Crystal; Symmetry; Method; Result; measured
FeCoPt2; Cmmm; r2SCAN; "J_s 1.30 T; spin polarization at E_F -57 %"; -
Mn3O4F2; P21/c; r²SCAN+U; J_s 1.35 T; -
CrNi6Ir; I4/mmm; r2SCAN; "J_s 0.15 T; spin polarization at E_F -76 %"; -
PaFe3B; Pm-3m; r2SCAN; "J_s 0.36 T; spin polarization at E_F -64 %"; -
Zr2Ni9In; P4/mmm; r2SCAN; "J_s 0.028 T; spin polarization at E_F -63 %"; -
Rh5Pt7; C2/m; r2SCAN; "J_s 0.40 T; spin polarization at E_F 25 %"; -
LiTiSi2O6 clinopyroxene; C2/c; r²SCAN+U; J_s 0.11 T; -
FeIr3; I4/mmm; r2SCAN; "J_s 0.75 T; spin polarization at E_F 1 %"; -
Tl2PaBr6; P21/c; r²SCAN+rVV10; J_s 0.037 T; -
Sr8InSn2; C2/m; r2SCAN; "J_s 0.017 T; spin polarization at E_F 64 %"; -
Mn3GeN; I4/mcm; r2SCAN; "J_s 0.60 T; spin polarization at E_F -24 %"; saturation moment per atom 0.158 μB (T4 tetragonal, approximate, extrapolated to 0 K and infinite field)
Cs2LiPuCl6; Fm-3m; r²SCAN+rVV10; J_s 0.20 T; -
K2Mn3(AsO4)3; C2/c; r²SCAN+U; "J_s 0.40 T; spin polarization at E_F 100 %"; -
ScTi3In3; P63/m; r2SCAN; "J_s 0.040 T; spin polarization at E_F 12 %"; -
Y2Sc2Ge2O; I4/mmm; r2SCAN; "J_s 0.14 T; spin polarization at E_F 36 %"; -
Ti3Bi; Pm-3n; r2SCAN; "J_s 0.41 T; spin polarization at E_F 2 %"; -
ZnNi4O6; Cmcm; r²SCAN+U; "J_s 0.23 T; spin polarization at E_F 98 %"; -
Pu(TeO3)2; P21/c; r2SCAN; J_s 0.34 T; -
SbP4O12; P21; r2SCAN; J_s 0.046 T; -
C7H5CuN3O2; Pnma; r²SCAN+rVV10; J_s 0.063 T; -
Ba8Ni2Cu; C2/m; r2SCAN; "J_s 0.012 T; spin polarization at E_F 4 %"; -
CrPd8Pt2; C2/m; r2SCAN; "J_s 0.11 T; spin polarization at E_F 52 %"; -
TiTaCo2; Fm-3m; r2SCAN; "J_s 0.60 T; spin polarization at E_F 79 %"; -
RbCeF4; Pnma; r²SCAN+U; J_s 0.12 T; -